Calculated properties

crystal, case, method, remark, result
hydroxylated hexagonal La2O3(0001) with a surface OH concentration of 10.0 × 10¹⁴ cm⁻², "Cl atom (in AlCl2; bonded to Al; accepting an H bond from O; one of 2 alike) of the adsorbed product of the step O-H* + AlCl3 → O-AlCl2* + HCl, areal coverage of 0.83 per square nanometer", PBEsol ΔSCF on r²SCAN+rVV10 geometries, "its lab check passed, but had no case like this; one of several forms of this termination; the surface is metastable, as it has a lower form; the product may have lower forms; a little less sure, as it converged slowly", "Cl 2p3/2 BE (vs. E_vac of the adsorbate-free surface, one-point calibration to experiment) 203.01 eV"
"bare Si0.5Ge0.5(100), with buckled dimers (p(2×2))", "Cl atom (in Cl3Si; bonded to Si; one of 3 alike) of reacted SiCl4 (split into Cl3Si (on Ge) and Cl (on Si)), coverage 0.82 per nm²", HSE06 ΔSCF on r²SCAN+rVV10 geometries, "its lab check passed, but had no case like this; one random arrangement of the alloy; other products may be lower", "Cl 2p3/2 BE (vs. E_vac of the adsorbate-free surface, one-point calibration to experiment) 204.70 eV"
unpassivated Si(111) surface in the 2×2 adatom–rest-atom structure, "Cl atom (bonded to Si of the surface) of reacted HCl (split into Cl (on Si) and H (on Si)), areal coverage of 0.65 per square nanometer", HSE06 ΔSCF on r²SCAN+rVV10 geometries, the real surface's full reconstruction is left out; other products may be lower, "Cl 2p3/2 BE (vs. E_vac of the adsorbate-free surface, one-point calibration to experiment) 203.71 eV"
(10-10)-oriented AlN whose outermost Al atoms each carry one NH2 and whose outermost N atoms each carry one H, "Cl atom (bonded to B; accepting an H bond from N; one of 2 alike) of intact adsorbed BCl3, areal coverage of 1.08 per square nanometer", PBEsol ΔSCF on r²SCAN+rVV10 geometries, "its lab check passed, but had no case like this", "Cl 2p3/2 BE (vs. E_vac of the adsorbate-free surface, one-point calibration to experiment) 203.38 eV"
bare Ru(0001), "Cl atom (bonded to Hf, and to Ru of the surface; one of 2 alike) of intact adsorbed HfCp2Cl2, coverage 0.99 per nm²", r²SCAN ΔSCF on r²SCAN+rVV10 geometries, "its lab check passed, but had no case like this; partly dissociated, with a bond stretched by over 18%", "binding energy of the Cl 2p3/2 photoemission line (zero at the Fermi level, calibrated using one measured line) 198.76 eV"
amorphous Al2O3 with a surface fluorine density of 7.2 nm⁻², "Cl atom (bonded to Si; one of 2 alike) of intact adsorbed SiHCl3, areal coverage of 0.90 per square nanometer", HSE06 ΔSCF on r²SCAN+rVV10 geometries, "its lab check passed, but had no case like this; one small patch, and a learned potential made the glass; the surface is metastable, as it has a lower form; at best metastable, as a reacted form is lower", "Cl 2p3/2 BE (vs. E_vac of the adsorbate-free surface, one-point calibration to experiment) 206.56 eV"
Ir(111) (clean surface), "Cl atom (bonded to W; Cl-W 2.31 Å) of intact adsorbed WCl6, areal coverage of 0.98 per square nanometer", r²SCAN ΔSCF on r²SCAN+rVV10 geometries, "its lab check passed, but had no case like this; at best metastable, as a reacted form is lower", "binding energy of the Cl 2p3/2 photoemission line (zero at the Fermi level, calibrated using one measured line) 197.84 eV"
β-Si3N4(0001) with 6.0 NH2 and 6.0 NH per nm², "Cl atom (in a molecule with no bond to the surface; bonded to Cl; accepting an H bond from N) of intact adsorbed Cl2, coverage 0.67 per nm²", HSE06 ΔSCF on r²SCAN+rVV10 geometries, "its lab check passed, but had no case like this; less sure, as electrons probably drifted into a level that the hole pulls down; a charge-transfer final state, so the main line may lie higher", "Cl 2p3/2 BE (vs. E_vac of the adsorbate-free surface, one-point calibration to experiment) 203.77 eV"
am-HfO2 with a surface OH concentration of 6.7 per nm², "Cl atom (in CH3Cl2Si; bonded to Si; one of 2 alike) of reacted SiMeCl3 (split into CH3Cl2Si (on O) and Cl (on Hf)), areal coverage of 0.84 per square nanometer", r²SCAN ΔSCF on r²SCAN+rVV10 geometries, "its lab check passed, but had no case like this; one small patch, and a learned potential made the glass; other products may be lower", "Cl 2p3/2 BE (vs. E_vac of the adsorbate-free surface, one-point calibration to experiment) 204.86 eV"
"fluorinated wurtzite ZnO(10-10), with 11.9 F per nm²", "Cl atom (in Cl3Ti; bonded to Ti, and to 2 Zn of the surface) of reacted TiCl4 (split into Cl3Ti (on F, O and Zn) and Cl (on Zn)), coverage 0.75 per nm²", PBEsol ΔSCF on r²SCAN+rVV10 geometries, "its lab check passed, but had no case like this; the surface is metastable, as it has a lower form; other products may be lower", "Cl 2p3/2 BE (vs. E_vac of the adsorbate-free surface, one-point calibration to experiment) 205.88 eV"
bare GaN(10-10), "Cl atom (in Cl2HSi; bonded to Si) of reacted SiHCl3 (split into Cl2HSi (on Ga and N) and Cl (on Ga)), coverage 1.01 per nm²", PBEsol ΔSCF on r²SCAN+rVV10 geometries, "its lab check passed, but had no case like this; other products may be lower", "Cl 2p3/2 BE (vs. E_vac of the adsorbate-free surface, one-point calibration to experiment) 204.86 eV"
bare Cu(100), "Cl atom (bonded to B, and to Cu of the surface; one of 2 alike) of intact adsorbed BCl3, coverage 0.99 per nm²", r²SCAN ΔSCF on r²SCAN+rVV10 geometries, "its lab check passed, but had no case like this", "binding energy of the Cl 2p3/2 photoemission line (zero at the Fermi level, calibrated using one measured line) 199.21 eV"
Ta(110) (clean surface), "Cl atom (bonded to 3 Ta of the surface; one of 2 alike) of reacted BCl3 (split into BCl (on Ta) and 2 × Cl (on Ta)), areal coverage of 0.81 per square nanometer", r²SCAN ΔSCF on r²SCAN+rVV10 geometries, "its lab check passed, but had no case like this; other products may be lower", "binding energy of the Cl 2p3/2 photoemission line (zero at the Fermi level, calibrated using one measured line) 199.62 eV"
Si-terminated bare CoSi2(111) surface (outermost trilayer Si-Co-Si), "Cl atom (bonded to Si of the surface) of reacted MoOCl4 (split into Cl2MoO (on Co and Si), Cl (on Si) and Cl (on Co and Si)), areal coverage of 0.91 per square nanometer", RPBE ΔSCF on r²SCAN+rVV10 geometries, "its lab check passed, but had no case like this; other products may be lower", "binding energy of the Cl 2p3/2 photoemission line (zero at the Fermi level, calibrated using one measured line) 198.38 eV"
clean Ge(100)-p(2×2) with buckled dimers, "Cl atom (bonded to Ge of the surface) of the adsorbed product of the step TiCl4 → TiCl3* + Cl*, areal coverage of 0.78 per square nanometer", PBEsol ΔSCF on r²SCAN+rVV10 geometries, "its lab check passed, but had no case like this; the product may have lower forms", "Cl 2p3/2 BE (vs. E_vac of the adsorbate-free surface, one-point calibration to experiment) 202.97 eV"
α-cristobalite SiO2(101) with 4.9 Q³ silanols/nm², "Cl atom (in ClCrO2; bonded to Cr) of the adsorbed product of the step O-H* + CrO2Cl2 → O-CrO2Cl* + HCl, areal coverage of 0.61 per square nanometer", PBEsol ΔSCF on r²SCAN+rVV10 geometries, "its lab check passed, but had no case like this; the product may have lower forms; less sure, as electrons probably drifted into a level that the hole pulls down", "Cl 2p3/2 BE (vs. E_vac of the adsorbate-free surface, one-point calibration to experiment) 205.82 eV"
Ti(0001) (clean surface), "Cl atom (in Cl4W; bonded to W, and to 2 Ti of the surface; one of 4 alike) of the adsorbed product of the step WCl5 → WCl4* + Cl*, areal coverage of 0.84 per square nanometer", RPBE ΔSCF on r²SCAN+rVV10 geometries, "its lab check passed, but had no case like this; the product may have lower forms", "binding energy of the Cl 2p3/2 photoemission line (zero at the Fermi level, calibrated using one measured line) 199.74 eV"
"bare cubic TaN(100), distorted", "Cl atom (bonded to 2 Ta of the surface) of reacted SiCl2 (split into ClSi (on N and Ta) and Cl (on Ta)), coverage 0.65 per nm²", r²SCAN ΔSCF on r²SCAN+rVV10 geometries, "its lab check passed, but had no case like this; the thin slab distorts; the surface is metastable, as it has a lower form; includes a rearrangement of the slab; the slab is probably too thin, so it may be 0.4 eV off; other products may be lower", "binding energy of the Cl 2p3/2 photoemission line (zero at the Fermi level, calibrated using one measured line) 199.12 eV"
adsorbate-free 4H-SiC(11-20) surface, "Cl atom (in ClH2Si; bonded to Si, and to Si of the surface) of reacted SiH2Cl2 (split into ClH2Si (on C and Si) and Cl (on Si)), areal coverage of 0.93 per square nanometer", PBEsol ΔSCF on r²SCAN+rVV10 geometries, "its lab check passed, but had no case like this; other products may be lower", "Cl 2p3/2 BE (vs. E_vac of the adsorbate-free surface, one-point calibration to experiment) 205.98 eV"
W(110) (clean surface), "Cl atom (bonded to 3 W of the surface; one of 3 alike) of the adsorbed product of the step TiCl2* → TiCl* + Cl* (earlier: TiCl4 dissociates at its bond to Cl, then the fragment gives Cl to the face), areal coverage of 0.88 per square nanometer", PBEsol ΔSCF on r²SCAN+rVV10 geometries, "its lab check passed, but had no case like this; the product may have lower forms", "binding energy of the Cl 2p3/2 photoemission line (zero at the Fermi level, calibrated using one measured line) 199.65 eV"
clean monoclinic ZrO2(-111) slab, "Cl atom (bonded to Cl, and to Zr of the surface) of intact adsorbed Cl2, areal coverage of 0.75 per square nanometer", r²SCAN ΔSCF on r²SCAN+rVV10 geometries, "its lab check passed, but had no case like this; at best metastable, as a reacted form is lower; less sure, as electrons probably drifted into a level that the hole pulls down", "Cl 2p3/2 BE (vs. E_vac of the adsorbate-free surface, one-point calibration to experiment) 206.09 eV"
"Mo(110), with half a layer of O in threefold hollows (2×1)", "Cl atom (bonded to Mo; one of 3 alike) of intact adsorbed MoOCl4, coverage 0.89 per nm²", r²SCAN ΔSCF on r²SCAN+rVV10 geometries, "its lab check passed, but had no case like this; partly dissociated, with a bond stretched by over 18%; at best metastable, as a reacted form is lower", "binding energy of the Cl 2p3/2 photoemission line (zero at the Fermi level, calibrated using one measured line) 197.52 eV"
pristine TiN (100) facet, "Cl atom (bonded to Ga, and to Ti of the surface) of intact adsorbed GaCl3, areal coverage of 0.86 per square nanometer", r²SCAN ΔSCF on r²SCAN+rVV10 geometries, "its lab check passed, but had no case like this; partly dissociated, with a bond stretched by over 18%; at best metastable, as a reacted form is lower", "binding energy of the Cl 2p3/2 photoemission line (zero at the Fermi level, calibrated using one measured line) 198.48 eV"